Relaxed structures from a DFT study of interstitial H near the interface of Al2SiO5 on GaN(0001)

They can include metastable forms and reference structures, such as a clean host or a free molecule. Learned potentials proposed many of the starting structures, and made any amorphous part.

A periodic cell (Al30Ga75H5N75O76Si15, net moment 1 μB), relaxed in r2SCAN:
276
Lattice="11.4785 0 0 -0.4415 11.47 0 0.5053 -0.5656 23.5528" pbc="T T T"
N 3.607 0.887 0.012
N 0.491 1.621 0.042
N 8.098 5.513 0.046
N 10.295 7.801 0.037
N 7.25 8.569 0.02
N 1.007 10.098 0.02
N 2.72 3.927 0.076
N 9.396 10.835 0.06
Ga 8.472 0.679 0.506
Ga 5.405 1.461 0.479
Ga 3.649 7.488 0.544
Ga 7.591 3.705 0.552
Ga 4.539 4.473 0.562
Ga 1.434 5.26 0.622
Ga 9.89 5.97 0.605
Ga 6.713 6.79 0.612
Ga 0.594 8.294 0.645
Ga 5.862 9.791 0.562
Ga 2.83 10.52 0.589
Ga 2.266 2.155 0.684
Ga 10.723 2.959 0.667
Ga 8.95 9.042 0.708
Ga -0.317 11.341 0.713
N 8.485 0.665 2.477
N 5.413 1.426 2.46
N 7.613 3.721 2.51
N 4.53 4.473 2.533
N 3.629 7.536 2.528
N 5.86 9.859 2.52
N 2.77 10.596 2.546
N 2.307 2.169 2.605
N 10.709 2.956 2.598
N 1.439 5.272 2.568
N 9.841 6.015 2.557
N 6.738 6.789 2.567
N 0.574 8.311 2.577
N 8.96 9.077 2.624
N -0.332 11.355 2.627
Ga 6.727 0.167 3.167
Ga 3.662 0.904 3.192
Ga 8.924 2.446 3.177
Ga 5.848 3.206 3.163
Ga 2.768 3.977 3.188
Ga 11.157 4.748 3.219
Ga 8.06 5.508 3.181
Ga 4.962 6.265 3.168
Ga 1.896 7.042 3.231
Ga 10.287 7.796 3.228
Ga 7.17 8.574 3.204
Ga 4.093 9.319 3.177
Ga 1.018 10.093 3.236
Ga 9.365 10.874 3.225
Ga 0.547 1.675 3.256
N 6.732 0.176 5.131
N 8.937 2.457 5.133
N 5.846 3.224 5.121
N 2.755 3.984 5.148
N 8.061 5.521 5.139
N 4.958 6.286 5.129
N 4.084 9.347 5.141
N 3.645 0.926 5.152
N 0.551 1.688 5.199
N 11.156 4.754 5.163
N 1.881 7.059 5.177
N 10.28 7.824 5.175
N 7.168 8.591 5.157
N 1.001 10.116 5.184
N 9.377 10.885 5.171
Ga 11.585 -0.095 5.837
Ga 8.493 0.684 5.799
Ga 5.404 1.449 5.781
Ga 2.324 2.205 5.811
Ga 10.7 2.971 5.793
Ga 7.61 3.733 5.766
Ga 4.522 4.506 5.769
Ga 1.445 5.269 5.795
Ga 9.83 6.035 5.779
Ga 6.72 6.798 5.767
Ga 3.655 7.568 5.797
Ga 0.567 8.339 5.829
Ga 8.936 9.096 5.798
Ga 5.838 9.865 5.796
Ga 2.768 10.617 5.823
N 5.39 1.47 7.734
N 7.609 3.744 7.725
N 4.509 4.524 7.727
N 1.444 5.29 7.747
N 9.839 6.052 7.727
N 6.712 6.814 7.722
N 11.573 -0.084 7.809
N 8.503 0.696 7.757
N 2.31 2.215 7.785
N 10.705 2.985 7.75
N 3.652 7.586 7.75
N 0.574 8.374 7.787
N 8.937 9.109 7.757
N 5.828 9.883 7.76
N 2.754 10.632 7.795
Ga 8.057 5.548 8.303
Ga 6.723 0.209 8.363
Ga 3.646 0.941 8.417
Ga 0.532 1.706 8.408
Ga 8.942 2.484 8.378
Ga 5.828 3.257 8.357
Ga 2.757 4.015 8.387
Ga 11.16 4.771 8.357
Ga 4.95 6.3 8.392
Ga 1.896 7.077 8.39
Ga 10.281 7.842 8.367
Ga 7.162 8.598 8.365
Ga 4.069 9.351 8.448
Ga 9.358 10.881 8.439
Ga 0.999 10.155 8.483
N 8.075 5.574 10.236
N 6.718 0.253 10.303
N 5.817 3.284 10.311
N 11.174 4.779 10.319
N 1.902 7.09 10.332
N 10.311 7.843 10.314
N 7.153 8.602 10.313
N 3.64 0.956 10.395
N 0.508 1.713 10.395
N 8.951 2.514 10.353
N 2.74 4.027 10.363
N 4.939 6.296 10.357
N 4.061 9.348 10.426
N 9.318 10.886 10.438
N 0.989 10.206 10.518
Ga 7.596 3.82 10.84
Ga 9.833 6.066 10.839
Ga 2.29 2.236 10.907
Ga 1.443 5.334 10.945
Ga 6.719 6.81 10.876
Ga 0.587 8.358 10.947
Ga 5.852 9.909 10.913
Ga 8.45 0.744 10.98
Ga 5.402 1.496 10.953
Ga 10.702 3.032 10.978
Ga 4.504 4.539 11.011
Ga 8.918 9.043 11.023
Ga 11.491 -0.04 11.084
Ga 3.645 7.558 11.115
Ga 2.814 10.654 11.154
H 9.027 8.713 12.515
O 5.939 10.326 12.648
O 7.549 3.875 12.695
O 9.796 5.719 12.698
O 6.857 6.481 12.672
O 5.443 1.849 12.839
O 2.235 2.134 12.803
O 0.957 8.273 12.777
O 8.352 1.12 12.884
O 11.108 3.2 12.914
O 4.165 4.237 12.877
O 1.199 5.523 12.853
O 3.571 7.176 12.911
O 11.067 0.42 13
O 3.246 10.819 12.968
Al 7.106 2.315 13.417
Al 11.16 4.888 13.451
Al 8.184 5.483 13.474
Al 0.613 1.841 13.557
Al 3.872 2.321 13.616
Al 2.161 6.717 13.796
Al 9.47 0.189 13.925
Si 6.395 10.094 14.134
O 8.087 10.134 14.062
Si 0.537 8.891 14.202
Al 6.385 7.106 14.283
Si 4.325 4.852 14.398
O 10.488 9.089 14.519
O 1.271 10.324 14.476
Si 2.781 11.003 14.476
O 8.158 7.107 14.609
O 5.915 8.674 14.705
O 5.61 5.66 14.83
O 3.313 1.12 14.886
O 8.674 4.541 14.862
Al 8.838 8.693 14.883
O 7.212 2.336 15.098
O 4.223 3.346 15.09
O 2.988 5.573 15.062
O 1.101 7.578 15.083
O 6.421 -0.269 15.198
O 11.2 5.201 15.237
O 0.686 1.681 15.278
O 9.856 0.51 15.661
O 3.474 10.404 15.88
Si 9.749 4.708 15.966
Al 11.592 0.331 16.151
Al 0.094 6.69 16.449
Al 3.514 2.372 16.548
Si 6.6 2.378 16.54
O 8.662 9.267 16.469
O 10.078 3.214 16.6
Al 5.6 -0.363 16.709
O 1.899 3.457 16.653
O 5.214 1.502 16.771
Al 2.832 5.023 16.912
O 9.725 6.045 16.929
O 0.714 10.574 16.89
Al 9.377 1.472 17.19
O 6.591 3.821 17.205
Al 0.343 2.956 17.257
O 1.498 6.14 17.382
O 11.149 8.096 17.406
Al 2.601 10.641 17.446
O 7.607 1.425 17.48
O 3.914 6.557 17.648
O 2.767 1.021 17.684
O 3.973 3.811 17.729
O 6.737 6.682 17.741
O 11.209 1.217 17.765
O 6.506 10.046 17.799
Si 8.125 9.63 17.898
Si 0.372 9.369 17.985
Al 8.46 6.614 18.235
O 2.011 9.029 18.175
O 4.189 10.766 18.252
O 9.276 -0.361 18.37
Al 2.442 7.28 18.426
Si 5.334 6.823 18.506
H 3.124 1.24 18.556
Al 5.521 4.007 18.568
O 11.39 3.876 18.721
O 8.441 8.329 18.825
O 9.207 2.394 19.028
O 8.942 5.143 19.179
O 4.941 8.226 19.242
Al 5.409 9.974 19.233
O 11.221 10.14 19.215
Al 10.722 0.098 19.255
Al 7.547 1.663 19.362
Si 9.915 3.893 19.387
O 5.358 5.511 19.533
O 6.219 2.77 19.617
O 7.032 0.076 20.018
O 2.075 6.902 20.025
O 10.707 0.855 20.899
O 10.285 3.613 21.023
O 5.353 9.939 21.078
O 7.817 2.057 21.224
O 1.769 -0.433 21.261
O 1.482 2.504 21.285
O 2.338 4.682 21.3
O 9.39 7.241 21.27
O 6.359 7.447 21.321
O 2.936 8.974 21.345
O 8.039 9.799 21.299
O 4.654 2.615 21.386
O 0.255 5.941 21.423
O 0.251 8.577 21.427
Si 6.301 2.925 21.465
O 6.745 4.468 21.467
Al 5.68 5.827 21.493
Si 2.439 6.313 21.477
O 4.065 6.626 21.486
Si 6.752 10.735 21.474
Al 9.529 2.08 21.619
Al 0.507 4.167 21.586
Al 4.614 8.373 21.555
Al 0.876 0.937 21.741
Al 7.938 8.084 21.671
Al 3.092 3.172 21.788
Si 10.877 7.248 21.831
Si 1.53 9.531 21.802
H 4.059 0.319 22.544
H 8.543 4.968 22.577
H 9.905 10.195 22.594
N 7.196 -0.377 23.229
N 2.319 6.484 23.347
N 6.361 2.645 23.362
N 9.498 1.899 23.462
N 11.699 4.117 23.492
N 5.491 5.676 23.51
N 4.64 8.692 23.494

A periodic cell (Al30Ga75H5N75O76Si15, net moment 1 μB), relaxed in r2SCAN:
276
Lattice="11.4785 0 0 -0.4415 11.47 0 0.5053 -0.5656 23.5528" pbc="T T T"
N 3.561 0.905 0.027
N 7.206 8.578 0.037
N 0.973 10.12 0.034
N 0.438 1.65 0.069
N 2.656 3.95 0.081
N 8.032 5.536 0.095
N 10.256 7.828 0.063
N 9.356 10.85 0.078
Ga 8.43 0.695 0.52
Ga 5.36 1.468 0.503
Ga 7.532 3.718 0.573
Ga 4.465 4.502 0.596
Ga 1.376 5.281 0.627
Ga 9.844 5.983 0.615
Ga 6.66 6.807 0.641
Ga 3.603 7.508 0.55
Ga 5.822 9.81 0.571
Ga 2.794 10.539 0.601
Ga 2.219 2.176 0.697
Ga 10.652 2.994 0.653
Ga 0.564 8.312 0.658
Ga 8.906 9.06 0.727
Ga -0.357 11.36 0.727
N 8.455 0.67 2.49
N 5.383 1.431 2.477
N 7.577 3.728 2.527
N 3.599 7.546 2.534
N 5.83 9.866 2.528
N 2.277 2.179 2.615
N 10.671 2.969 2.593
N 4.489 4.487 2.555
N 1.406 5.284 2.576
N 9.809 6.026 2.568
N 6.701 6.798 2.588
N 0.547 8.321 2.586
N 8.929 9.084 2.639
N 2.743 10.604 2.555
N -0.36 11.363 2.638
Ga 6.7 0.172 3.178
Ga 3.631 0.912 3.2
Ga 8.894 2.453 3.182
Ga 5.813 3.214 3.171
Ga 2.73 3.987 3.2
Ga 11.125 4.756 3.221
Ga 8.03 5.515 3.189
Ga 4.928 6.276 3.185
Ga 1.867 7.049 3.237
Ga 10.26 7.803 3.235
Ga 7.14 8.581 3.216
Ga 4.066 9.326 3.184
Ga 0.991 10.102 3.243
Ga 9.337 10.881 3.235
Ga 0.511 1.689 3.254
N 6.719 0.173 5.138
N 8.922 2.455 5.136
N 5.83 3.224 5.127
N 8.047 5.519 5.145
N 4.943 6.285 5.14
N 4.071 9.344 5.146
N 3.63 0.924 5.157
N 0.535 1.687 5.198
N 2.738 3.984 5.157
N 11.14 4.753 5.165
N 1.867 7.056 5.181
N 10.268 7.822 5.181
N 7.156 8.588 5.166
N 0.988 10.114 5.189
N 9.365 10.881 5.178
Ga 11.574 -0.097 5.837
Ga 8.484 0.681 5.799
Ga 5.392 1.447 5.779
Ga 2.309 2.201 5.81
Ga 10.686 2.97 5.792
Ga 7.598 3.731 5.767
Ga 4.507 4.503 5.774
Ga 1.429 5.268 5.798
Ga 9.817 6.032 5.783
Ga 6.709 6.794 5.772
Ga 3.64 7.565 5.801
Ga 0.555 8.336 5.832
Ga 8.926 9.092 5.804
Ga 5.828 9.859 5.797
Ga 2.757 10.613 5.824
N 5.396 1.461 7.729
N 10.707 2.976 7.745
N 7.614 3.734 7.723
N 4.511 4.512 7.729
N 1.443 5.279 7.749
N 9.842 6.042 7.729
N 6.716 6.799 7.724
N 11.578 -0.096 7.807
N 8.512 0.684 7.754
N 2.313 2.202 7.782
N 3.653 7.57 7.75
N 0.58 8.359 7.79
N 8.943 9.094 7.761
N 5.834 9.867 7.755
N 2.76 10.617 7.794
Ga 6.731 0.195 8.343
Ga 8.063 5.535 8.307
Ga 3.654 0.926 8.405
Ga 0.534 1.697 8.398
Ga 8.947 2.473 8.375
Ga 5.836 3.248 8.35
Ga 2.758 4.003 8.382
Ga 11.161 4.758 8.357
Ga 4.956 6.287 8.389
Ga 1.901 7.061 8.394
Ga 10.289 7.827 8.371
Ga 7.168 8.581 8.364
Ga 4.078 9.332 8.44
Ga 9.365 10.865 8.438
Ga 1.005 10.141 8.477
N 8.095 5.553 10.24
N 6.742 0.228 10.273
N 8.969 2.494 10.345
N 5.84 3.272 10.303
N 11.185 4.756 10.316
N 1.923 7.061 10.338
N 10.339 7.82 10.318
N 7.169 8.573 10.31
N 3.67 0.931 10.383
N 0.525 1.699 10.376
N 2.753 4.007 10.358
N 4.961 6.273 10.351
N 4.089 9.31 10.411
N 9.343 10.855 10.436
N 1.012 10.181 10.508
Ga 7.62 3.8 10.847
Ga 9.854 6.045 10.846
Ga 5.441 1.474 10.92
Ga 2.31 2.207 10.879
Ga 1.449 5.304 10.948
Ga 6.739 6.783 10.882
Ga 0.615 8.335 10.949
Ga 5.873 9.889 10.894
Ga 8.472 0.715 10.961
Ga 10.72 3.011 10.984
Ga 4.52 4.518 10.989
Ga 8.936 9.014 11.018
Ga 11.523 -0.056 11.064
Ga 3.67 7.524 11.116
Ga 2.843 10.619 11.119
H 9.022 8.61 12.496
O 6.035 10.352 12.611
O 7.609 3.842 12.707
O 9.82 5.696 12.702
O 6.86 6.412 12.676
O 8.416 1.088 12.845
O 5.525 1.828 12.798
O 2.292 2.078 12.766
O 1.058 8.246 12.777
O 11.164 0.395 12.946
O 11.143 3.181 12.912
O 4.186 4.198 12.862
O 1.197 5.496 12.861
O 3.618 7.081 12.914
O 3.341 10.656 12.913
Al 7.185 2.268 13.408
Al 0.666 1.82 13.545
Al 3.938 2.293 13.522
Al 11.161 4.862 13.492
Al 8.221 5.446 13.488
Al 2.154 6.719 13.751
Al 9.578 0.178 13.873
O 8.189 10.106 14
Si 6.503 10.084 14.085
Si 0.62 8.894 14.198
Al 6.394 7.073 14.268
Si 4.313 4.819 14.382
Si 2.921 10.9 14.422
O 10.556 8.955 14.472
O 1.391 10.29 14.488
O 8.17 7.062 14.598
O 5.973 8.67 14.635
O 3.569 1.021 14.767
Al 8.894 8.647 14.817
O 8.766 4.528 14.89
O 5.561 5.662 14.852
O 4.238 3.286 15.039
O 7.286 2.349 15.091
O 2.941 5.469 15.074
O 1.213 7.599 15.087
O 6.549 -0.293 15.175
O 0.907 1.867 15.232
O 11.204 5.309 15.272
O 9.889 0.675 15.483
O 3.593 10.338 15.862
Si 9.768 4.821 16.044
Al 3.874 2.157 16.413
Al 0.13 6.803 16.408
O 8.629 9.216 16.401
Al 1.06 0.923 16.617
Si 6.8 2.402 16.568
Al 5.252 11.011 16.66
O 5.458 1.433 16.799
O 10.064 3.477 16.915
Al 2.845 5.136 16.911
O 0.79 10.676 16.938
Al 9.477 1.086 17.048
O 9.694 6.164 16.985
O 6.594 3.841 17.203
O 2.73 1.073 17.286
O 11.178 8.214 17.338
O 1.562 3.602 17.362
O 1.491 6.226 17.381
Al 2.679 10.696 17.416
O 7.844 1.561 17.562
O 3.938 3.755 17.56
O 3.891 6.567 17.633
O 6.703 6.763 17.698
Si 8.14 9.616 17.826
O 6.536 10.066 17.756
Al 11.433 3.234 17.947
O 11.233 1.379 17.95
H 2.233 3.229 17.963
Si 0.418 9.453 17.966
O 9.379 -0.375 18.244
Al 8.405 6.706 18.223
O 2.051 9.083 18.169
O 4.239 10.815 18.223
Al 2.443 7.351 18.441
Al 5.473 3.984 18.532
Si 5.317 6.843 18.49
O 8.443 8.393 18.829
O 4.92 8.258 19.2
Al 5.433 10.009 19.224
O 11.249 10.158 19.23
Al 10.718 0.072 19.338
O 8.717 5.321 19.311
Al 7.488 1.699 19.425
O 11.203 4.128 19.406
O 9.09 2.565 19.526
O 5.312 5.503 19.472
O 6.109 2.739 19.591
Si 9.599 4.119 19.819
O 7.101 0.019 19.951
O 2.045 6.945 20.019
O 10.619 0.878 20.937
O 5.344 9.961 21.064
O 1.697 -0.384 21.294
O 1.357 2.54 21.278
O 2.288 4.694 21.262
O 9.37 7.261 21.296
O 6.327 7.444 21.307
O 2.901 9.04 21.338
O 8.027 9.799 21.331
O 7.578 1.927 21.352
O 4.545 2.569 21.409
O 9.954 3.833 21.425
O 0.205 8.635 21.449
Si 6.167 2.892 21.548
Al 0.389 4.216 21.521
O 6.634 4.429 21.457
Al 5.623 5.836 21.52
O 0.28 6.023 21.467
Si 2.367 6.324 21.475
O 4.013 6.65 21.47
Si 6.744 10.752 21.479
Al 9.352 2.115 21.591
Al 4.563 8.406 21.564
Al 7.901 8.083 21.7
Al 0.789 0.973 21.783
Al 2.991 3.181 21.798
Si 1.492 9.58 21.818
Si 10.851 7.304 21.867
H 4.016 0.346 22.559
H 8.509 4.977 22.629
H 9.863 10.207 22.612
N 7.153 -0.373 23.241
N 6.268 2.675 23.422
N 2.287 6.502 23.352
N 9.419 1.904 23.459
N 11.658 4.151 23.487
N 5.442 5.695 23.519
N 4.601 8.711 23.494

A periodic cell (Al30Ga75H5N75O76Si15, charge +1), relaxed in r2SCAN:
276
Lattice="11.4785 0 0 -0.4415 11.47 0 0.5053 -0.5656 23.5528" pbc="T T T"
N 3.594 0.904 0.022
N 0.992 10.114 0.035
N 0.479 1.644 0.056
N 2.711 3.938 0.065
N 8.083 5.533 0.097
N 10.272 7.825 0.051
N 7.244 8.585 0.051
N 9.383 10.852 0.081
Ga 8.457 0.693 0.524
Ga 5.39 1.48 0.495
Ga 7.581 3.716 0.575
Ga 4.514 4.491 0.59
Ga 1.428 5.269 0.629
Ga 9.881 5.988 0.626
Ga 6.705 6.807 0.644
Ga 3.633 7.509 0.562
Ga 5.85 9.809 0.581
Ga 2.813 10.538 0.601
Ga 2.252 2.173 0.687
Ga 10.7 2.977 0.67
Ga 0.579 8.31 0.653
Ga 8.941 9.064 0.734
Ga -0.329 11.361 0.721
N 8.474 0.67 2.494
N 5.402 1.435 2.473
N 7.603 3.727 2.53
N 3.619 7.544 2.541
N 5.85 9.866 2.537
N 2.298 2.18 2.61
N 10.698 2.964 2.605
N 4.515 4.484 2.553
N 1.434 5.279 2.576
N 9.833 6.026 2.576
N 6.726 6.797 2.591
N 0.564 8.318 2.584
N 8.952 9.086 2.645
N 2.759 10.605 2.556
N -0.342 11.365 2.635
Ga 6.716 0.174 3.177
Ga 3.649 0.913 3.197
Ga 8.916 2.452 3.184
Ga 5.837 3.215 3.171
Ga 2.755 3.983 3.199
Ga 11.15 4.754 3.222
Ga 8.052 5.514 3.192
Ga 4.949 6.274 3.182
Ga 1.884 7.048 3.236
Ga 10.279 7.803 3.24
Ga 7.161 8.582 3.217
Ga 4.081 9.328 3.183
Ga 1.006 10.101 3.24
Ga 9.357 10.883 3.235
Ga 0.537 1.685 3.257
N 6.724 0.176 5.135
N 8.929 2.456 5.136
N 5.838 3.225 5.125
N 8.054 5.52 5.145
N 4.95 6.285 5.136
N 4.075 9.346 5.143
N 3.636 0.926 5.153
N 0.543 1.687 5.199
N 2.746 3.984 5.154
N 11.149 4.754 5.164
N 1.872 7.057 5.179
N 10.274 7.824 5.183
N 7.161 8.59 5.164
N 0.992 10.115 5.186
N 9.37 10.884 5.177
Ga 11.578 -0.096 5.836
Ga 8.487 0.684 5.798
Ga 5.397 1.449 5.779
Ga 2.316 2.203 5.81
Ga 10.692 2.971 5.79
Ga 7.604 3.731 5.768
Ga 4.514 4.504 5.772
Ga 1.436 5.267 5.797
Ga 9.824 6.032 5.782
Ga 6.713 6.795 5.769
Ga 3.645 7.565 5.798
Ga 0.56 8.337 5.832
Ga 8.93 9.094 5.801
Ga 5.831 9.862 5.793
Ga 2.759 10.614 5.819
N 8.5 0.688 7.748
N 5.387 1.463 7.724
N 10.699 2.978 7.74
N 7.607 3.734 7.72
N 4.504 4.514 7.723
N 1.437 5.28 7.744
N 9.835 6.042 7.725
N 6.709 6.8 7.718
N 3.646 7.572 7.744
N 5.826 9.871 7.748
N 11.569 -0.095 7.802
N 2.306 2.206 7.777
N 0.572 8.362 7.785
N 8.935 9.095 7.753
N 2.75 10.62 7.784
Ga 6.72 0.198 8.346
Ga 8.055 5.536 8.306
Ga 3.645 0.929 8.401
Ga 0.525 1.7 8.393
Ga 8.939 2.475 8.376
Ga 5.827 3.251 8.352
Ga 2.752 4.007 8.383
Ga 11.154 4.761 8.357
Ga 4.947 6.288 8.387
Ga 1.892 7.062 8.391
Ga 10.279 7.828 8.368
Ga 7.158 8.584 8.358
Ga 4.069 9.335 8.432
Ga 9.35 10.868 8.429
Ga 0.995 10.143 8.473
N 8.074 5.555 10.233
N 6.716 0.233 10.272
N 8.951 2.498 10.341
N 5.818 3.274 10.297
N 11.167 4.762 10.31
N 4.939 6.276 10.344
N 1.9 7.065 10.328
N 10.314 7.824 10.311
N 7.147 8.578 10.298
N 3.645 0.934 10.368
N 0.504 1.702 10.363
N 2.736 4.013 10.353
N 4.064 9.319 10.396
N 9.308 10.862 10.413
N 0.986 10.185 10.494
Ga 7.597 3.801 10.849
Ga 9.831 6.048 10.847
Ga 5.411 1.478 10.925
Ga 2.29 2.212 10.873
Ga 6.718 6.789 10.872
Ga 0.59 8.337 10.946
Ga 5.849 9.891 10.891
Ga 11.486 -0.057 11.042
Ga 8.441 0.725 10.968
Ga 10.7 3.015 10.979
Ga 4.503 4.523 11.003
Ga 1.431 5.31 10.95
Ga 8.91 9.023 11.01
Ga 3.646 7.535 11.104
Ga 2.819 10.626 11.118
H 9.01 8.648 12.491
O 5.99 10.319 12.612
O 2.254 2.073 12.749
O 7.562 3.847 12.699
O 9.781 5.685 12.696
O 6.837 6.436 12.664
O 8.341 1.101 12.844
O 5.466 1.835 12.789
O 1.002 8.242 12.767
O 11.083 0.387 12.894
O 11.116 3.178 12.898
O 4.158 4.212 12.863
O 1.166 5.502 12.854
O 3.581 7.116 12.894
O 3.309 10.681 12.902
Al 7.114 2.285 13.432
Al 0.618 1.782 13.506
Al 3.887 2.295 13.54
Al 11.133 4.861 13.483
Al 8.176 5.451 13.482
Al 2.134 6.722 13.754
Al 9.51 0.194 13.874
O 8.134 10.112 14.011
Si 6.448 10.092 14.099
Si 0.572 8.894 14.189
Al 6.355 7.083 14.258
Si 4.277 4.825 14.394
Si 2.883 10.903 14.418
O 10.51 8.967 14.472
O 1.36 10.279 14.454
O 8.135 7.066 14.604
O 5.943 8.674 14.666
O 3.519 1.023 14.772
O 5.544 5.658 14.834
Al 8.849 8.661 14.819
O 8.686 4.518 14.882
O 4.139 3.3 15.048
O 2.916 5.524 15.047
O 7.091 2.434 15.11
O 1.157 7.596 15.079
O 6.473 -0.261 15.155
O 0.817 1.666 15.169
O 11.116 5.314 15.264
O 9.73 0.737 15.466
O 3.556 10.326 15.848
Si 9.701 4.768 16.029
Al 3.737 2.163 16.444
Al 0.103 6.792 16.402
O 8.607 9.178 16.426
Al 1.048 0.852 16.61
Si 6.689 2.461 16.62
Al 5.205 11.064 16.664
O 9.995 3.35 16.829
Al 2.63 4.99 16.84
O 5.362 1.483 16.851
O 1.502 3.626 16.881
O 0.747 10.592 16.903
Al 9.474 1.377 16.992
O 9.649 6.072 17.039
O 2.689 0.986 17.298
O 6.683 3.915 17.266
O 1.451 6.229 17.384
O 11.107 8.159 17.387
Al 2.644 10.636 17.41
O 7.772 1.577 17.539
O 3.867 3.746 17.461
Al 11.571 3.27 17.71
O 3.88 6.51 17.742
O 6.522 10.122 17.746
O 6.726 6.55 17.849
Si 8.135 9.711 17.819
O 11.269 1.406 17.894
Si 0.372 9.416 17.974
O 9.349 -0.296 18.242
Al 8.445 6.804 18.178
O 2.007 9.032 18.185
O 4.206 10.779 18.223
H 4.137 3.734 18.383
Al 2.413 7.296 18.45
Si 5.278 6.805 18.569
O 8.391 8.448 18.825
Al 6.726 4.501 18.902
O 11.163 4.209 19.117
O 8.509 5.072 19.236
O 4.999 8.26 19.224
Al 5.43 10.021 19.223
O 11.217 10.178 19.216
Al 10.732 0.142 19.265
Al 7.564 1.628 19.397
O 9.191 2.436 19.436
O 5.432 5.53 19.634
O 6.414 2.914 19.657
Si 9.679 3.99 19.695
O 7.051 0.026 19.966
O 2.053 6.928 20.054
O 10.693 0.865 20.931
O 5.34 9.975 21.09
O 1.758 -0.403 21.289
O 1.425 2.549 21.288
O 4.666 2.657 21.347
O 10.082 3.759 21.3
O 2.322 4.707 21.309
O 9.371 7.254 21.254
O 8.037 9.83 21.34
O 7.693 1.886 21.376
O 6.35 7.477 21.37
O 0.222 8.615 21.444
O 2.922 8.994 21.367
Si 6.302 2.932 21.515
O 6.789 4.49 21.506
O 0.234 5.977 21.455
Si 2.435 6.335 21.497
O 4.06 6.657 21.498
Si 6.741 10.763 21.495
Al 9.45 2.063 21.609
Al 0.459 4.21 21.608
Al 5.675 5.852 21.567
Al 4.603 8.411 21.587
Al 7.93 8.115 21.71
Al 0.856 0.965 21.757
Al 3.081 3.19 21.768
Si 10.856 7.283 21.847
Si 1.514 9.559 21.814
H 4.045 0.327 22.555
H 8.54 4.978 22.631
H 9.891 10.213 22.615
N 7.175 -0.373 23.262
N 6.33 2.682 23.407
N 2.312 6.499 23.364
N 9.475 1.903 23.477
N 11.693 4.142 23.523
N 5.478 5.693 23.538
N 4.627 8.712 23.518
